Simulation summary

| crystal | space group | case | method | remark | result | measured |
|---|---|---|---|---|---|---|
| Hf3Zr3O10Se2 | Pc | - | DFT (r2SCAN) | - | G 95 GPa; E 240 GPa | - |
| triclinic La4W6O23F | P-1 | - | hybrid DFT (HSE06) | - | calculated SOC-corrected band gap 2.11 eV; ρ 6.58 g/cm³; energy above the lowest-energy combination of other phases 45 meV/atom | - |
| triclinic Te24O49 | P1 | - | r2SCAN+rVV10 | - | ρ 6.03 g/cm³; energy above the lowest-energy combination of other phases 39 meV/atom; E_coh 3.80 eV atom⁻¹ | - |
| orthorhombic MoO3 (molybdenum trioxide) | P212121 | - | r2SCAN+U | - | G 33 GPa; E 86 GPa | - |
| hexagonal Cs5Y6CuSe12 | P-62m | - | r2SCAN+rVV10 | - | E_f -1.91 eV atom⁻¹ | - |
| tetragonal Cs2ZnSnSe4 | I-42m | (100) slab | r2SCAN+rVV10 | - | specific surface energy 0.32 J/m^2 | - |
| trigonal Li3Nb4O8 | P-3m1 | (0001) slab | DFT (r2SCAN) | - | WF 7.00 eV | - |
| Ba4Sr12LaAsS16 | I4/m | - | r2SCAN+rVV10 | - | bulk modulus K 53 GPa | - |
| tetragonal TlHfO(AsO4) | P41 | - | DFT (r2SCAN) | - | magnetization M 0.00 μB per atom | - |
| triclinic Sc2Fe | P-1 | - | DFT (r2SCAN) | - | ρ 4.07 g/cm³; energy above the lowest-energy combination of other phases 110 meV/atom; E_coh 4.21 eV atom⁻¹; N(E_F) 0.66 per eV per atom | - |
| SrMg2As2 | Pnma | - | DFT (r2SCAN) | - | magnetization M 0.00 μB per atom | - |
| hexagonal RbTa3Mo6Si18N36 | P-6 | - | DFT (r2SCAN) | - | E_f -1.15 eV atom⁻¹ | - |
| ZrSe2 | Fd-3m | (100) surface | DFT (r2SCAN) | - | specific surface energy 0.47 J/m^2 | - |
| rhombohedral BaIrF6 (barium hexafluoroiridate(IV)) | R-3 | - | hybrid DFT (HSE06) | - | calculated band gap 2.15 eV | - |
| tetragonal V6TcRh | I4/mmm | (105) slab | DFT (r2SCAN) | - | specific surface energy 3.28 J/m^2 | - |
| trigonal Cd4Ta2O9 | P-3c1 | (10-14) slab | DFT (r2SCAN) | - | specific surface energy 0.99 J/m^2 | - |
| monoclinic Ba2Sr4C9 | C2/m | - | DFT (r2SCAN) | - | volume per atom 18.6 A^3/atom | - |
| 2H-silicon carbide | - | - | DFT (r2SCAN) | - | minimum eigenvalue of the hole effective-mass tensor 1.12 m_e; maximum eigenvalue of the hole effective-mass tensor 1.42 m_e; depth of the highest opposite-spin valence state below the valence band maximum 0.00 eV; splitting between the top two valence bands at the VBM 0.00 eV | SiC (α, hexagonal, P63mc): hole mass = 1 m_e |
| rhombohedral VB2 (vanadium diboride) | R-3m | (01-15) slab | DFT (r2SCAN) | - | WF 4.46 eV | VB2 (P6/mmm): work function = 3.88 eV (probably effective work function, type uncertain, thermionic emission) |
| orthorhombic YMgWO5 | Pbam | - | DFT (r2SCAN) | - | ρ 6.50 g/cm³; energy above the lowest-energy combination of other phases 61 meV/atom; E_coh 6.47 eV atom⁻¹ | - |
| monoclinic PtRuSbTe3 | P21 | (100) slab | r2SCAN+rVV10 | - | specific surface energy 0.93 J/m^2 | - |
| orthorhombic KC5 | Pmmm | - | DFT (r2SCAN) | - | E_f -0.01 eV atom⁻¹ | - |
| Nb2Fe9Ni3P7 | P-6 | (12-31) surface | DFT (r2SCAN) | on the FeP2 side of (12−31), next to Fe and Nb | r2SCAN H2O* dissociation barrier 0.47 eV; r2SCAN transition-state energy for H2O dissociation -0.38 eV; r2SCAN energy of H2O fragments coadsorbed on neighboring sites -2.05 eV | - |
| tetragonal CsHf2Sb2N | P4/mmm | - | DFT (r2SCAN) | - | ρ 7.32 g/cm³; energy above the lowest-energy combination of other phases 59 meV/atom; E_coh 4.88 eV atom⁻¹; N(E_F) 0.23 per eV per atom | - |
| cubic Sr3BiN | Pm-3m | - | a search for surface states (r2SCAN+rVV10) | may differ on a face or cut of like energy; a narrow gap among heavy atoms, without spin-orbit coupling | calculated extent of unoccupied surface states into the band gap 0.36 eV; calculated extent of occupied surface states into the band gap 0.00 eV; calculated portion of the bandgap spanned by surface states 0.36 eV | - |
| monoclinic HfMo7 | C2/m | single silver impurity atom | DFT (r2SCAN) | - | heat of solution of silver on the molybdenum sublattice 2.00 eV; solution energy of Ag on the Mo site at saturation 2.00 eV; ΔV per Ag-for-Mo substitution 1.7 Å^3 | - |
| tetragonal Cd4ZnTe5 | I-4 | (120) slab | the study of adsorption in HSE06+D4 (starting from r2SCAN+rVV10's structures) | - | adsorption energy of oxygen from HSE06 with the D4 dispersion correction 1.98 eV; adsorption energy of sulfur from HSE06 with the D4 dispersion correction 0.54 eV; E_ads(O) − E_ads(S) (HSE06+D4) 1.44 eV | - |
| Ta4WMo2As2 | I4/mmm | (001) surface | r2SCAN+rVV10 | - | WF 4.57 eV | - |
| orthorhombic RbGeON | Ima2 | Ga replacing Ge (GaGe) | the study of a defect (r2SCAN, against HSE06's band edges, with one trapped carrier's self-interaction removed) | - | dopant formation energy at mid-gap 1.20 eV | - |
| Sc2Zr2C3Cl2 | P-3m1 | - | r2SCAN+rVV10 | - | average surface energy γ_avg of the Wulff particle 0.36 J/m^2; fractional area of the dominant set of symmetry-equivalent faces on the Wulff polyhedron 82 %; Wulff shape flatness 8.8; degree of elongation of the equilibrium particle shape 1; Wulff crystal sphericity 0.46 | - |
| rhombohedral Na4Al3Ge3O12(OH) | R3c | - | DFT (r2SCAN) | - | G 24 GPa; E 62 GPa | - |
| rhombohedral Ge2(SO3)(SeO3)3 | R-3 | - | r2SCAN+rVV10 | - | magnetization M 0.00 μB per atom | - |